| Compound | Space group | Theory | ΔE<sub>f</sub> [eV atom⁻¹] |
|---|---|---|---|
| Co4 Sc5 Zr1 | #123 | DFT (r2SCAN) | -0.27 |
| FeCo5Ga2 | R-3m | DFT (r2SCAN) | -0.18 |
| O7 Ra3 Ru1 | #127 | DFT (r2SCAN) | -1.93 |
| Ag2CdSnSeS3 | P1 | HSE06+D3 | -0.42 |